Computed values

tetragonal Ag1 Cu1 Hg1 Se4 Si1 (space group I4̄, tetragonal), Bi dopant on a Hg site, site fraction 1/4 | LDA (remark: doubtful: it includes the strain energy of another functional's geometry) | energy of substitution 0.95 eV
Ba1 Cu2 Rh1, (11-20) film, ~8 Å thick, indexed on the ordered crystal's axes, outermost Cu replaced by Ni | PBEsol | D(E) averaged from about 0.2 eV below to about 0.2 eV above EF 1.165 states/eV per atom | spin polarization near EF -12.66 % | maximum spin magnetic moment on a single atom 0.119 μB
Ni2GeSi (space group Pmc21) | r2SCAN | D(E) averaged from about 0.2 eV below to about 0.2 eV above EF 0.280 states/eV per atom
tetragonal Ge1 Mn2 Si1 Y1(100) surface (space group I4mm, tetragonal), film thickness 5.8 Å | HSE06 (remark: doubtful: it includes the strain energy of another functional's geometry) | surface formation energy 1.60 J m⁻²
trigonal ordered Hf₀.₈Zr₀.₂S₀.₂Se₁.₈ (space group P3m1, trigonal) | r2SCANh | calculated largest Eg near the Fermi energy 1.268 eV | calculated energy gap between occupied and unoccupied states 1.268 eV
trigonal As1 Hg1 P1 (space group P3m1, trigonal) | HISS | D(E) averaged from about 0.2 eV below to about 0.2 eV above EF 0.064 states/eV per atom
Ta2TiC3 (space group Pmmm), neutral Ti-on-Ta antisite (site 2 of 3), 48-atom cell, from the pure elements | PBEsol | defect formation enthalpy ΔHf -0.48 eV
tetragonal Mg1 Zr1 (space group P4/nmm, tetragonal) | HSE06 (remark: doubtful: it includes the strain energy of another functional's geometry) | ΔEf -0.03 eV atom⁻¹